Q: What does r²SCAN+SOC give for Si substituting for Ga in Au2Ga2Sn (P63/mmc) (1 in 12) (remark: doubtful: it includes the strain energy of another functional's geometry)?
A: The substitution energy E_sub is 0.7 eV.